crystal; space group; theory; result
Ba3IrIn2; C2/c; r2SCAN meta-GGA; states at Fermi level with spin-orbit coupling 0.70 per eV per atom
TiFeGa5; P4/mmm; r2SCAN meta-GGA; states at the Fermi level 0.35 per eV per atom
GdIn; Pmmm; r2SCAN meta-GGA; "mean Bader basin volume (Gd) 21.4 Å³; mean Bader basin volume (In) 32.5 Å³"
RaOs2F12; P-1; r²SCAN+rVV10; hole mass (at 2° from [1−10]) 44 m_e